First-principles data

With HISS, we obtain for the (100) CaAu2Zn5 surface [Immm, No. 71] (film thickness 9.5 Å) (remark: doubtful: it includes the strain energy of another functional's geometry) a surface energy of 0.91 J/m2.
With r²SCAN, we obtain for TiNb2Mo6 [P-1, No. 2] a density of states within about 0.2 eV of the Fermi level of 0.635 states/eV per atom.
Calculations on platinum-site palladium (Pd_Pt) (site 2 of 5) in Pt12GaSn3 [P4/mmm, No. 123] (sublattice concentration 1/24) with GGA-PBEsol yield a substitution energy of -0.26 eV.
With MS0, we obtain for the (110) TaNbMoMn surface [P4mm, No. 99] (film thickness 13.2 Å) (remark: doubtful: it includes the strain energy of another functional's geometry) a surface energy of 2.87 J/m2.
Calculations on a neutral strontium vacancy (V_Sr) in SrY3Zn4 [P4/mmm, No. 123] (32-atom supercell, referenced to the pure elements) with HSE (remark: doubtful: it includes the strain energy of another functional's geometry) yield a formation energy of 1.70 eV.
With GGA-PBEsol, we obtain for the (100) NaBH3 surface [P-1, No. 2] (film thickness 14.3 Å) (remark: doubtful: a missing or small moment may come from starting with too little spin, or none) a work function of 4.09 eV.
With r²SCAN, we obtain for Ti2CrCo [P4/mmm] a density of states within about 0.4 eV of the Fermi level of 0.912 states/eV per atom.
With r²SCAN, we obtain for Ti2Si [I4/mcm] a lattice constant a of 6.133 Å and a lattice constant c of 4.920 Å.
Calculations on the (11-20) CsCdBiBr6 surface [P312, No. 149] (film thickness 10.9 Å) with r²SCAN yield an electron affinity of 3.65 eV.
When bulk CdS (β) is measured, the band gap is 2.5 eV (single crystal). With HSE12s, we obtain for the (11-20) cadmium sulfide surface [R3m, No. 160] (film thickness 4.1 Å) a calculated band gap of 3.32 eV.
With HSE, we obtain for the (100) surface of CoPtCu [I4mm] (5.3 Å film) a density of states within about 0.2 eV of the Fermi level of 0.288 states/eV per atom, a spin polarisation near the Fermi level of -9.62 % and a largest spin moment on one atom of 2.354 μB.
With GGA-PBEsol, we obtain for Nb4VGe3 [I4/mcm] a volume of 15.7 Å³/atom.